At the r2SCAN level, RuFeV₂ [P4/mmm, no. 123] shows a real part of the dielectric function at 633 nm of 10 and an ε2 at 633 nm of 29.